According to HSE06-D3(BJ) on r2SCAN+rVV10 geometries, a bilayer of WSSe (S-W-Se from the bottom) on WSSe (Se-W-S from the bottom) midway between AbA BcB and AbA CaC stacking (layers pressed together at 4 GPa, registry given from bottom to top, anions as capital letters) (remark: not checked against measurements; sensitive to the layer spacing, which this method didn't relax) has an enthalpy relative to AbA BcB stacking of 51.06 meV per unit cell.